Simulation summary

At the PBE level, PNbS4 (space group I-4) (+2% biaxial strain in the (001) plane, other dimensions held) shows an energy relative to the unstrained cell of 1.482 meV/atom and a mean in-plane stress, positive in tension of 0.418 GPa.
According to PET-OMat-S (machine-learned potential), In2GaAl3P6 (space group Cm) (+2% uniaxial strain along [010]) has an energy relative to the unstrained cell of 2.849 meV/atom and a uniaxial stress, positive in tension of 2.021 GPa.
At the PBEsol level, α-lithium gallate (+1.2% uniaxial strain along [11-20]) shows an energy relative to the unstrained cell of 0.988 meV/atom and a uniaxial stress, positive in tension of 3.275 GPa.
According to PBEsol, YZnGaO4 (space group R3m) (+0.8% biaxial strain in the (10-10) plane) has an energy relative to the unstrained cell of 0.874 meV/atom and a mean in-plane stress, positive in tension of 1.918 GPa.
According to EAM (force field), FePt3 (space group P4/mmm) (+1.5% biaxial strain in the (001) plane) has an energy relative to the unstrained cell of 4.900 meV/atom and a mean in-plane stress, positive in tension of 3.678 GPa.
At the MACE-MPA-0 (machine-learned potential) level, CoCu (space group R-3m) (+1.5% uniaxial strain along [11-20]) shows an energy relative to the unstrained cell of 1.690 meV/atom and a uniaxial stress, positive in tension of 3.058 GPa.
At the PET-OMat-S (machine-learned potential) level, B2 ruthenium monosilicide (+1% biaxial strain in the (001) plane) shows an energy relative to the unstrained cell of 4.250 meV/atom and a mean in-plane stress, positive in tension of 5.333 GPa.
At the SevenNet-l3i5 (machine-learned potential) level, a sheet of ZrSnS2Se2 (-1.2% biaxial strain in its plane) shows an energy relative to the unstrained cell of 2.518 meV/atom and a mean in-plane stress, positive in tension of -0.848 N/m.
According to rev-vdW-DF2, WMo3Te8 (space group Pmm2) (+2% biaxial strain in the (010) plane, other dimensions held) has an energy relative to the unstrained cell of 9.626 meV/atom and a mean in-plane stress, positive in tension of 2.899 GPa.
According to SevenNet-0 (machine-learned potential), ordered Mg0.75Zn0.25O (space group Pm-3m) (+1.5% shear strain between [001] and [110]) has an energy relative to the unstrained cell of 0.657 meV/atom and a shear stress of 1.436 GPa.
At the PET-OMat-S (machine-learned potential) level, TaNb2P3 (space group Imm2) (+2.25% shear strain between [010] and [100]) shows an energy relative to the unstrained cell of 4.649 meV/atom and a shear stress of 4.034 GPa.
At the MACE-MPA-0 (machine-learned potential) level, Sn3PbSe2Te2 (space group I4/mmm) (+3% biaxial strain in the (001) plane, other dimensions held) shows an energy relative to the unstrained cell of 17.24 meV/atom and a mean in-plane stress, positive in tension of 2.751 GPa.
At the rev-vdW-DF2 level, h-boron nitride (+2.25% shear strain between [1-100] and [11-20]) shows an energy relative to the unstrained cell of 4.827 meV/atom and a shear stress of 7.695 GPa.
At the vdW-DF2 level, cubic barium stannate (space group Pm-3m) (-0.5% uniaxial strain along [111]) shows an energy relative to the unstrained cell of 0.220 meV/atom and a uniaxial stress, positive in tension of -0.926 GPa.
According to SevenNet-l3i5+D3(BJ) (machine-learned potential), LiPS3 (space group C2/m) (-1% uniaxial strain along [010]) has an energy relative to the unstrained cell of 0.199 meV/atom and a uniaxial stress, positive in tension of -0.324 GPa.
According to PET-MAD-S 1.6+D3(BJ) (machine-learned potential), wurtzite aluminum antimonide (space group P63mc) (-1.5% biaxial strain in the (10-10) plane) has an energy relative to the unstrained cell of 4.247 meV/atom and a mean in-plane stress, positive in tension of -1.612 GPa.